Simulation summary

Cu3Au-type Ir$_{3}$V, (110) surface by r²SCAN → E$_{surf}$ 3.30 J/m2
AsTe in Fm-3m, no. 225, (100) surface by r²SCAN+rVV10 → E$_{surf}$ 0.38 J/m2
Ti7GeO16 in Pc, (001) surface by r²SCAN → E$_{surf}$ 1.16 J/m2
CaZnO2 in Pnma, (102) surface by r²SCAN → E$_{surf}$ 1.20 J/m2
Ho₂NiSi₃ in Fmmm, (011) surface, no spin by r²SCAN → E$_{surf}$ 1.67 J/m2
PdYGe in Imm2, no. 44, (031) surface by r²SCAN → E$_{surf}$ 1.18 J/m2
Hf4GaP in P4/mcc, (001) surface by r²SCAN+rVV10 → E$_{surf}$ 2.32 J/m2
YGe$_{3}$ in Cmcm, no. 63, (130) surface by r²SCAN → E$_{surf}$ 0.93 J/m2
AuAgCl$_{4}$ in C2/c, no. 15, (100) surface by r²SCAN+D4 → E$_{surf}$ 0.10 J/m2
Ga$_{7}$AuCa$_{2}$ in P4mm, no. 99, (112) surface by r²SCAN → E$_{surf}$ 0.77 J/m2
Sb$_{2}$AsTe in R-3m, no. 166, (11-20) surface by r²SCAN+rVV10 → E$_{surf}$ 0.29 J/m2
CuAl2-type Mo$_{2}$B, (310) surface by r²SCAN → E$_{surf}$ 3.34 J/m2
PdAu2Te6 in P-31m, (0001) surface by r²SCAN+rVV10 → E$_{surf}$ 0.42 J/m2
Fe8Co in I4/mmm, (310) surface by r²SCAN → E$_{surf}$ 2.61 J/m2
PaBi$_{3}$Y$_{12}$O$_{28}$ in C2/m, no. 12, (100) surface by r²SCAN → E$_{surf}$ 1.07 J/m2
Ga$_{3}$Gd in P6$_{3}$/mmc, no. 194, (10-11) surface by r²SCAN → E$_{surf}$ 1.13 J/m2
Ir$_{2}$La$_{2}$Si in C2/c, no. 15, (31-1) surface by r²SCAN → E$_{surf}$ 1.06 J/m2
MgCl6 in P-1, (011) surface by r²SCAN+rVV10 → E$_{surf}$ 0.17 J/m2
Ga$_{8}$NiSc$_{2}$ in P4/mmm, no. 123, (100) surface, nonmagnetic calculation by r²SCAN → E$_{surf}$ 1.11 J/m2
SnPbTe$_{2}$ in P4/mmm, no. 123, (001) surface by r²SCAN (remark: perhaps lowered by a distortion) → E$_{surf}$ 0.26 J/m2
AgTmTe₂ in P3m1, #156, (0001) slab by r²SCAN+rVV10 (remark: may be polar) → E$_{surf}$ 0.45 J/m2
Ir$_{7}$Sc$_{4}$Ge$_{6}$ in Im-3m, no. 229, (321) surface by r²SCAN → E$_{surf}$ 2.00 J/m2
Au$_{3}$MgSr$_{3}$ in C2/m, no. 12, (100) surface by r²SCAN → E$_{surf}$ 0.61 J/m2
In$_{3}$Rh in P4$_{2}$/mnm, no. 136, (212) surface by RPBE → E$_{surf}$ 0.62 J/m2
Sn$_{7}$Ir$_{3}$ in Im-3m, no. 229, (211) surface by r²SCAN → E$_{surf}$ 0.74 J/m2
PbNa$_{2}$O$_{2}$ in P-1, no. 2, (010) surface by r²SCAN+rVV10 → E$_{surf}$ 0.40 J/m2
Heusler SnTiCo$_{2}$ in Fm-3m, no. 225, (331) surface by r²SCAN → E$_{surf}$ 2.25 J/m2
Mg4ThTi5O16 in Cm, (010) surface by r²SCAN → E$_{surf}$ 0.94 J/m2
Zn$_{11}$Ba in I4$_{1}$/amd, no. 141, (210) surface by r²SCAN → E$_{surf}$ 0.96 J/m2
ZrNi4Pd in F-43m, (211) surface by r²SCAN → E$_{surf}$ 2.40 J/m2
Al$_{2}$LaGe$_{2}$ in P-3m1, no. 164, (0001) surface by r²SCAN → E$_{surf}$ 0.83 J/m2
Ga$_{2}$MgTe$_{4}$ in I-4, no. 82, (100) surface by r²SCAN → E$_{surf}$ 0.42 J/m2